{"compound": "HfF4(100)", "system": "reaction Hf(tfac)2* + F* + Htfac(g) → Hf(tfac)3* + HF(g) (tfac = trifluoroacetylacetonate) at a top Hf atom (originally bonded to 6 F), 1.52 nm² cell", "method": "HSE06-D3(BJ)//r²SCAN+rVV10", "remark": "not checked against measurements; a state may be metastable; crowded by its periodic images", "ligand-uptake reaction energy [eV]": 0.24}